First-principles data

## La6Zn2O6Te2Se3(001) [Imm2, #44], another cut
DFT (r2SCAN) results
remark: may be polar
surface energy: 1.47 J/m2

## CuNiVO4(010) [Cmcm, #63], on: cation
r2SCAN+U results
adsorption energy of H2O on a metal or metalloid ion: -1.05 eV
adsorption energy of CO on a metal or metalloid ion less that of H2O: 0.09 eV

## GdSc22TiTe12S24 [Pm, #6]
r2SCAN+rVV10 results
remark: the magnetic order is undecided
largest atomic moment: 6.95 μB
magnetisation: 0.06 T
lead of parallel spins over the best other order: 0.0 meV per magnetic atom

## Ti2B2C [R-3m, #166]
DFT (r2SCAN) results
shear modulus: 236 GPa
Young's modulus: 542 GPa